Calculated properties

| Compound | Symmetry | Method | Result |
|---|---|---|---|
| Mg5Ag4Ga4 | I4/m | DFT (r2SCAN) | principal EFG component Vzz at the Ag site -1.94 ×10²¹ V/m²; Ag-site field-gradient asymmetry parameter 0.17; principal EFG component Vzz at the Ga site 3.45 ×10²¹ V/m²; Ga-site field-gradient asymmetry parameter 0.29; magnitude of the Ga quadrupole coupling constant 14.3 MHz; highest zero-field quadrupole resonance frequency of the Ga nuclei 7.23 MHz |
| Si3PH9 | P21/c | r²SCAN+rVV10 | principal EFG component Vzz at the P site -5.18 ×10²¹ V/m²; P-site field-gradient asymmetry parameter 0.08 |
| RbHg2Se2I | Cmcm | r²SCAN+rVV10 | principal EFG component Vzz at the I site 5.05 ×10²¹ V/m²; I-site field-gradient asymmetry parameter 0.46; magnitude of the I quadrupole coupling constant 84.0 MHz; highest zero-field quadrupole resonance frequency of the I nuclei 24.3 MHz |
| HfNbAg | P4/nmm | DFT (r2SCAN) | principal EFG component Vzz at the Hf site 7.04 ×10²¹ V/m²; Hf-site field-gradient asymmetry parameter 0.00; magnitude of the Hf quadrupole coupling constant 573 MHz; highest zero-field quadrupole resonance frequency of the Hf nuclei 123 MHz; principal EFG component Vzz at the Nb site 5.28 ×10²¹ V/m²; Nb-site field-gradient asymmetry parameter 0.00 |
| Ag2Zn4Al5 | Pbam | DFT (r2SCAN) | principal EFG component Vzz at the Ag site -2.89 ×10²¹ V/m²; Ag-site field-gradient asymmetry parameter 0.11 |
| Cs2TlYF6 | Fm-3m | DFT (r2SCAN) | principal EFG component Vzz at the Cs site 0.00 ×10²¹ V/m²; principal EFG component Vzz at the Tl site 0.00 ×10²¹ V/m²; principal EFG component Vzz at the Y site 0.00 ×10²¹ V/m²; principal EFG component Vzz at the F site 0.61 ×10²¹ V/m²; F-site field-gradient asymmetry parameter 0.00 |
| Cs3AcSb2Te6 | C2/m | r²SCAN+rVV10 | principal EFG component Vzz at the Ac site 10.7 ×10²¹ V/m²; Ac-site field-gradient asymmetry parameter 0.16; principal EFG component Vzz at the Sb site -1.78 ×10²¹ V/m²; Sb-site field-gradient asymmetry parameter 0.01; magnitude of the Sb quadrupole coupling constant 23.4 MHz; highest zero-field quadrupole resonance frequency of the Sb nuclei 7.02 MHz |
| Ca3Ag2InAl6 | R-3m | DFT (r2SCAN) | principal EFG component Vzz at the Ag site -4.74 ×10²¹ V/m²; Ag-site field-gradient asymmetry parameter 0.00; principal EFG component Vzz at the In site 2.83 ×10²¹ V/m²; In-site field-gradient asymmetry parameter 0.00; magnitude of the In quadrupole coupling constant 52.7 MHz; highest zero-field quadrupole resonance frequency of the In nuclei 8.79 MHz |